* Mo₄Nb₂W (R3m, no. 160): GGA-PBEsol bulk modulus B 259 GPa
* Ba₂Bi₂O₅ (P4/mmm, no. 123): GGA-PBEsol bulk modulus B 86 GPa